Calculated properties

compound  case  functional  remark  O 1s BE (vs. EF, one-point calibration to experiment) [eV]
clean Mo(110)  O atom (bonded to C; one of 3 alike) of intact adsorbed Cr(CO)6, θ = 0.89 nm⁻²  RPBE ΔSCF on r2SCAN+rVV10 geometries  its lab check passed, but had no case like this; a charge-transfer final state, so the main line may lie higher  532.70